First-principles data

Q: What does SevenNet-l3i5 (machine-learned potential) give for the (11-20) Ir3Co4 surface [No. 166] (5.2 Å thick film)?
A: The γ_surf is 2.92 J/m².